Simulation summary

With LDA (VWN), we obtain for a 2D slab of ZrCl (No. 166) (2-layer) (remark: doubtful) a density of states N(E) averaged over approximately EF ± 0.2 eV of 0.248 states/eV per atom.
With GGA-PBE, we obtain for a TiTaN(100) slab (No. 65) (3.5 Å thin film) an average nearest-neighbor distance of 2.083 Å, a film thickness measured between the outermost atomic centers of 2.660 Å and a minimum atomic pair distance r_min of 2.032 Å.
Calculations on a Co2C(100) slab (No. 58) (8.6 Å thin film) with DFT-LDA yield a vacuum work function of 4.98 eV.
Calculations on a Pd2SnGe(100) slab (No. 31) (7.1 Å thin film) with r2SCAN+rVV10 (remark: doubtful) yield a density of states N(E) averaged over approximately EF ± 0.2 eV of 0.406 states/eV per atom.
Calculations on an AgPAsI(110) slab (No. 25) (5.5 Å thin film) with GGA-PBEsol yield a CBM depth below vacuum of 4.49 eV.
With optB88-vdW, we obtain for LaCo2Ni2Zn (No. 40) (remark: doubtful: it includes the strain energy of another functional's geometry) a formation energy per atom of -0.20 eV per atom.
Calculations on Ca3La3Pb2 (No. 166) with PBE+D3 yield a density of states N(E) averaged over approximately EF ± 0.4 eV of 0.825 states/eV per atom.
Calculations on the (311) surface of AuGe2 (Fm-3m) (5.6 Å film) with PET-MAD-S 1.6 (machine-learned potential) yield a surface energy σ of 0.68 J/m2.
With r²SCAN, we obtain for an A-type Sc2O3(0001) slab (5.6 Å thin film) a surface energy σ of 0.65 J/m2.
Calculations on a neutral Te-site vacancy (site 7 of 9) in a sheet of Bi5SbTe9 (supercell size: 30 atoms, reference: pure elements) with rev-vdW-DF2 (remark: doubtful: it includes the strain energy of another functional's geometry) yield a ΔEf of 1.35 eV.
With GGA-PBEsol, we obtain for In6SbAs5 (No. 157) a formation energy per atom of -0.16 eV per atom.
Calculations on substitutional Al on the Sn site in SnSi3 (No. 156) (site fraction 1/9) with GGA-PBE (remark: doubtful: it includes the strain energy of another functional's geometry) yield an energy of substitution of -0.22 eV.